Task: estimate the rev-vdW-DF2//r²SCAN+rVV10 result for HfCp(NMe2)3 adsorbed on Si(111), with one H on each top Si atom (molecular adsorption, coverage 0.87 nm⁻²) (remark: not checked against measurements).
Answer: energy of adsorption, negative when adsorption is favorable -0.56 eV

Task: estimate the r²SCAN+rVV10 result for atomic N adsorbed on β-Si3N4(0001) with 6.0 F and 6.0 NH per nm² (θ = 0.67 nm⁻²) (remark: not checked against measurements; a bond of the surface opens).
Answer: energy of adsorption, negative when adsorption is favorable -1.31 eV and adsorption energy per half N2 molecule consumed, free N2 as reference 3.48 eV

Task: estimate the ωB97M-V//r²SCAN+rVV10 result for AlCl3 on the hydrogen-terminated diamond (111) surface (one H per top-layer C atom) (molecular adsorption, coverage 1.14 nm⁻²) (remark: not checked against measurements; counts from the monomer, though the vapour can be largely dimers).
Answer: energy of adsorption, negative when adsorption is favorable -0.53 eV

Task: estimate the rev-vdW-DF2 result for PF3 adsorbed on Rh(211) (remark: this method missed its lab check).
Answer: E_ad (negative = bound) -1.85 eV and E_form (ref. HF(g), PH3(g), H2(g)) -3.26 eV

Q: What does RPBE//rev-vdW-DF2 give for cyclo[CH(SiCl3)CHCHCHCH] adsorbed on Ni/Si-terminated NiSi(111) (remark: the same calculation in rev-vdW-DF2 missed its lab check)?
A: The E_ad (negative = bound) is -0.55 eV and the formation energy with HCl(g), SiH4(g), CH4(g) and H2(g) as reference species is 3.96 eV.

Task: estimate the HSE06-D3//r²SCAN+rVV10 result for CF2 adsorbed on GaN(0001), with OH on three in four of the top Ga atoms and H2O on the rest (coverage 0.95 per nm², intact) (remark: not checked against measurements; the slab has an unscreened polarization field; the surface is metastable, as it has a lower form; at best metastable, as a reacted form is lower in r2SCAN+rVV10).
Answer: energy of adsorption, negative when adsorption is favorable -0.65 eV

Q: What does optB88-vdW//rev-vdW-DF2 give for NH3 adsorbed on Mo(110) precovered with 7.1 CO per nm² (1.12 nm² cell) (remark: the same calculation in rev-vdW-DF2 missed its lab check on clean surfaces)?
A: The E_ad (negative = bound) is -1.55 eV and the shift in adsorption energy vs. the clean surface (positive if weaker) is -0.43 eV.

Q: What does r²SCAN+rVV10//rev-vdW-DF2 give for CH3Cl adsorbed on Sc/Si-terminated ScSi(010) (axes c < a < b) (remark: the same calculation in rev-vdW-DF2 missed its lab check; the program warned about an electronic state)?
A: The E_ad (negative = bound) is -0.66 eV and the E_form (ref. CH4(g), HCl(g), H2(g)) is 0.28 eV.

Task: estimate the r²SCAN+rVV10 result for AsH3 adsorbed on chlorinated monoclinic HfO2(-111), with 2.3 terminal Cl and 6.9 bridging Cl per nm² (coverage 0.76 per nm², intact) (remark: not checked against measurements).
Answer: energy of adsorption, negative when adsorption is favorable -0.22 eV

Q: What does rev-vdW-DF2 give for Al(iPr-amd)Cl2(ads) on NiAl(110) (Al/Ni surface plane) (iPr-amd: N,N'-diisopropylacetamidinate) (remark: this method missed its lab check)?
A: The E_ad (negative = bound) is -1.19 eV and the E_form (ref. Al(s), CH4(g), NH3(g), HCl(g), H2(g)) is 1.83 eV.

Q: What does optB88-vdW//rev-vdW-DF2 give for Br2 adsorbed on the Si-terminated (112) surface of tetragonal MoSi2 (remark: the same calculation in rev-vdW-DF2 missed its lab check)?
A: The E_ad (negative = bound) is -1.49 eV and the formation energy w.r.t. HBr(g) + H2(g) is -0.67 eV.

Task: estimate the rev-vdW-DF2//r²SCAN+rVV10 result for PH3 on fluorinated α-Al2O3(0001) with 15.3 bridging F/nm² (molecular adsorption, coverage 0.73 nm⁻²) (remark: not checked against measurements).
Answer: energy of adsorption, negative when adsorption is favorable -0.14 eV

Task: estimate the vdW-DF2 result for 1,3-dimethylimidazol-2-ylidene adsorbed on bare β-Mo2N(001) (molecular adsorption, coverage 0.69 nm⁻²) (remark: the same calculation in r2SCAN+rVV10 missed its lab check; the surface is metastable, as it has a lower form).
Answer: energy of adsorption, negative when adsorption is favorable -1.69 eV

Q: What does RPBE//rev-vdW-DF2 give for AlH2I* on Cu(111) (remark: the same calculation in rev-vdW-DF2 missed its lab check)?
A: The E_ad (negative = bound) is -1.03 eV and the E_f [reference phases: Al(s), HI(g), H2(g)] is -1.15 eV.

Task: estimate the r²SCAN+rVV10 result for Al(CH3)2Cl/Ni(100) (clean surface) (molecular adsorption, coverage 1.04 nm⁻²) (remark: this method missed its lab check; counts from the monomer, though the vapour can be largely dimers; at best metastable, as a reacted form is lower in r2SCAN+rVV10).
Answer: energy of adsorption, negative when adsorption is favorable -2.15 eV

Task: estimate the RPBE-D3//r²SCAN+rVV10 result for AlCl3 adsorbed on bare MgO(100) (coverage 0.71 per nm², intact) (remark: not checked against measurements; counts from the monomer, though the vapour can be largely dimers).
Answer: energy of adsorption, negative when adsorption is favorable -2.73 eV